{"compound": "Li4ZnN2", "space_group": "R-3m", "method": "DFT-PBEsol", "elastic constant C13 [GPa]": 27.66, "elastic constant C33 [GPa]": 229.5, "elastic constant C44 [GPa]": 38.73, "Poisson's ratio (Hill average)": 0.224, "longitudinal speed of sound in a polycrystal [km/s]": 6.841, "transverse speed of sound in a polycrystal [km/s]": 4.082}
{"compound": "MgNiO3", "space_group": "R-3", "method": "DFT-PBEsol", "elastic constant C13 [GPa]": 113.2, "elastic constant C33 [GPa]": 258.5, "elastic constant C44 [GPa]": 92.40, "Poisson's ratio (Hill average)": 0.284, "longitudinal speed of sound in a polycrystal [km/s]": 7.997, "transverse speed of sound in a polycrystal [km/s]": 4.395}
{"compound": "V5MnFe4", "space_group": "P4/mmm", "method": "DFT-r2SCAN", "remark": "doubtful", "elastic constant C13 [GPa]": 48.14, "elastic constant C33 [GPa]": 237.3, "elastic constant C44 [GPa]": 101.5, "largest spin moment on one atom [μB]": 2.903, "Poisson's ratio (Hill average)": 0.158, "longitudinal speed of sound in a polycrystal [km/s]": 5.970}
{"compound": "Fe5Pt3Pd2", "space_group": "P4/mmm", "method": "DFT-PBEsol", "elastic constant C13 [GPa]": 162.0, "elastic constant C33 [GPa]": 323.6, "elastic constant C44 [GPa]": 126.1, "largest spin moment on one atom [μB]": 2.919, "Poisson's ratio (Hill average)": 0.294, "longitudinal speed of sound in a polycrystal [km/s]": 5.165}
{"compound": "HfZr2Cu", "space_group": "P4/mmm", "method": "DFT-PBEsol", "elastic constant C13 [GPa]": 96.81, "elastic constant C33 [GPa]": 154.2, "elastic constant C44 [GPa]": 66.14, "Poisson's ratio (Hill average)": 0.315, "longitudinal speed of sound in a polycrystal [km/s]": 4.457, "transverse speed of sound in a polycrystal [km/s]": 2.318}
{"compound": "MgLu2Ni9", "space_group": "R3m", "method": "DFT-PBEsol", "elastic constant C13 [GPa]": 99.72, "elastic constant C33 [GPa]": 283.8, "elastic constant C44 [GPa]": 67.79, "highest zone-centre vibration of the computed cell [cm⁻¹]": 346.3, "largest spin moment on one atom [μB]": 0.234, "Poisson's ratio (Hill average)": 0.305}
{"compound": "Fe5PtPdNi3", "space_group": "P4mm", "method": "DFT-PBEsol", "elastic constant C13 [GPa]": 166.1, "elastic constant C33 [GPa]": 309.6, "elastic constant C44 [GPa]": 132.5, "largest spin moment on one atom [μB]": 2.790, "Poisson's ratio (Hill average)": 0.293, "longitudinal speed of sound in a polycrystal [km/s]": 5.766}
{"compound": "BaMg2P2O8", "space_group": "R-3", "method": "HISS+SOC", "elastic constant C13 [GPa]": 37.02, "elastic constant C33 [GPa]": 73.44, "elastic constant C44 [GPa]": 47.29, "Poisson's ratio (Hill average)": 0.208}
{"compound": "Fe5Si", "space_group": "P-3m1", "method": "DFT-PBEsol", "elastic constant C13 [GPa]": 133.8, "elastic constant C33 [GPa]": 438.3, "elastic constant C44 [GPa]": 84.53, "largest spin moment on one atom [μB]": 2.376, "Poisson's ratio (Hill average)": 0.312, "longitudinal speed of sound in a polycrystal [km/s]": 6.772}